a-In-Ga-O (cation ratio In:Ga = 2:1), In atom (bonded to 5 O; 2.54 Å from the defect) at interstitial H (charge +1; as a hydroxyl; nearest metals In at 2.5 Å, In at 2.7 Å, Ga at 2.7 Å, In at 2.7 Å and In at 2.9 Å) by HSE06 on r²SCAN geometries (remark: such values missed their lab check, which had only other elements; a learned potential made the glass) → ¹¹⁵In NMR quadrupolar coupling parameter C_Q 274 MHz
amorphous In-Zn oxide (In:Zn = 5:1), In atom (bonded to 5 O; to 4 O without the defect; 2.65 Å from the defect) at interstitial H (charge +1; as a hydroxyl; nearest metals Zn at 2.4 Å, In at 2.7 Å, In at 2.8 Å, In at 3.0 Å and In at 3.5 Å) by r2SCAN meta-GGA (remark: such values missed their lab check, which had only other elements; a learned potential made the glass) → ¹¹⁵In NMR quadrupolar coupling parameter C_Q -215 MHz, asymmetry parameter η of the electric field gradient tensor 0.26
a-In-Zn-O (cation ratio In:Zn = 2:1), In atom (bonded to 6 O at 2.14 to 2.28 Å) (the higher in coupling of 2 such), non-defective cell, melt-quench realization 6 by r2SCAN meta-GGA (remark: such values missed their lab check, which had only other elements; a learned potential made the glass) → ¹¹⁵In NMR quadrupolar coupling parameter C_Q 187 MHz, asymmetry parameter η of the electric field gradient tensor 0.41